Computed values

Crystal, Symmetry, System, Method, Remark, Result
tantalum(IV) carbide, -, "film with its surfaces parallel to the (001) planes, around 9 Å in thickness", DFT (r2SCAN), -, mean density of states in a window of roughly ±0.2 eV centred on EF 0.287 states/eV per atom
1T-titanium(IV) selenide, -, "ultrathin sheet, 3 ML", DFT (LDA), -, mean density of states in a window of roughly ±0.2 eV centred on EF 0.301 states/eV per atom
rock-salt columbium carbide(001), -, thickness t = 4.4 Å, DFT (r2SCAN), -, mean density of states in a window of roughly ±0.2 eV centred on EF 0.341 states/eV per atom
Mn2Fe3(100), C2/m, thickness t = 3.5 Å, revPBE, doubtful, mean density of states in a window of roughly ±0.2 eV centred on EF 1.804 states/eV per atom
TiNiGa, P-62m, -, DFT (PBEsol), -, mean density of states in a window of roughly ±0.2 eV centred on EF 0.603 states/eV per atom
LiAg2Cd(110), Fm-3m, thickness t = 4.6 Å, PBE+D3(BJ), doubtful, mean density of states in a window of roughly ±0.2 eV centred on EF 0.363 states/eV per atom
PdNiGe2, Pmc21, "(010) surface, 6.0 Å film", DFT (r2SCAN), -, mean density of states in a window of roughly ±0.2 eV centred on EF 0.573 states/eV per atom
NiAgIn3(11-20), P3m1, thickness t = 7.0 Å, DFT (PBE), -, mean density of states in a window of roughly ±0.2 eV centred on EF 0.479 states/eV per atom
NbWO4(100), Cmmm, thickness t = 14.0 Å, DFT (LDA), -, mean density of states in a window of roughly ±0.2 eV centred on EF 0.522 states/eV per atom
ZrMoN2, P-6m2, -, DFT (PBEsol), -, mean density of states in a window of roughly ±0.2 eV centred on EF 0.532 states/eV per atom
AuCu, -, "film with its surfaces parallel to the (110) planes, ~10 Å thick, outermost Au replaced by Ir", DFT (PBEsol), doubtful, mean density of states in a window of roughly ±0.2 eV centred on EF 0.861 states/eV per atom
Ge2SiC, P3m1, -, DFT (PBE), -, mean density of states in a window of roughly ±0.2 eV centred on EF 0.142 states/eV per atom; mean magnitude of the group velocity on the Fermi surface 3.933 10⁵ m/s